Within r²SCAN+rVV10 shifted to the HSE06 gap, CCl2OPt in P42/m is found to have an onset of direct absorption at 1 per μm of 3.45 eV, a calculated onset above band gap of 0.63 eV, an onset of direct absorption at 10 per μm of 3.89 eV, a direct absorption at 589 nm of 0.00 per μm and an efficiency of an ideal solar cell 0.5 μm thick by direct absorption of 2.2 %.